Calculated properties

[HSE06 hybrid DFT] Mg2SnGeP4 in I-4, No. 82, carriers: electrons: minimum same-k energy spacing from the lowest conduction band to the next near the conduction band minimum in HSE06 = 0.13 eV, smallest HSE06 direct gap between the first and second conduction bands near the band edge (up to 5 eV) = 0.13 eV
[HSE06 hybrid DFT] Mg2ZnO3 in Cmc21 (remark: or more): minimum same-k energy spacing from the lowest conduction band to the next near the conduction band minimum in HSE06 = 3 eV
[HSE06 hybrid DFT] Sr2Bi2S5 in P-3m1, carriers: electrons: minimum same-k energy spacing from the lowest conduction band to the next near the conduction band minimum in HSE06 = 0.08 eV, smallest HSE06 direct gap between the first and second conduction bands near the band edge (up to 5 eV) = 0.08 eV
[HSE06 hybrid DFT] Al3O3(PO4) in R3m, No. 160 (remark: or more): minimum same-k energy spacing from the lowest conduction band to the next near the conduction band minimum in HSE06 = 3 eV
[HSE06 hybrid DFT] spinel ZnIn2O4 in Fd-3m, No. 227 (remark: or more): minimum same-k energy spacing from the lowest conduction band to the next near the conduction band minimum in HSE06 = 3 eV
[HSE06 hybrid DFT] ilmenite-type ZnGeO3 in R-3 (remark: or more): minimum same-k energy spacing from the lowest conduction band to the next near the conduction band minimum in HSE06 = 3 eV
[HSE06 hybrid DFT] Mg3HgO4 in Pm-3m (remark: or more): minimum same-k energy spacing from the lowest conduction band to the next near the conduction band minimum in HSE06 = 3 eV
[HSE06 hybrid DFT] rutile GeO2 (remark: or more): minimum same-k energy spacing from the lowest conduction band to the next near the conduction band minimum in HSE06 = 3 eV
[HSE06 hybrid DFT] SrCd3O4 in Cmmm (remark: or more): minimum same-k energy spacing from the lowest conduction band to the next near the conduction band minimum in HSE06 = 3 eV
[HSE06 hybrid DFT] SnGe3O8 in Immm, No. 71 (remark: or more): minimum same-k energy spacing from the lowest conduction band to the next near the conduction band minimum in HSE06 = 3 eV
[HSE06 hybrid DFT] delafossite AgAlO2 in R-3m, No. 166 (remark: or more): minimum same-k energy spacing from the lowest conduction band to the next near the conduction band minimum in HSE06 = 3 eV
[HSE06 hybrid DFT] β-NaFeO2-type CdGeN2 (remark: or more): minimum same-k energy spacing from the lowest conduction band to the next near the conduction band minimum in HSE06 = 3 eV